Computed values

Task: estimate the RPBE at r2SCAN's lattice result for the v_{Ga}-Hᵢ associate in cubic gallium phosphide (charge -2, C3v symmetry, local vibrational mode: the 3rd highest of 3, mostly of atoms other than the defect's H, in a phonon gap) (remark: its lab check passed, but had no case like this).
Answer: harmonic wavenumber for a supercell of 64 lattice sites with single-k-point sampling 263 1/cm